Simulation summary

Within DFT-PBEsol, omeiite (OsAs2) (Pnnm) (biaxial ε∥ = +1.5%, (010) plane) is found to have a longest Os–neighbour distance in the first coordination sphere of 2.503 Å and a strain perpendicular to the (010) plane of -0.575 %. OsIrSe4 (P2/m) (at 3 gigapascals) was studied in rVV10, where its longest Os–neighbour distance in the first coordination sphere equals 2.526 Å and its ΔV/V equals -4.337 %.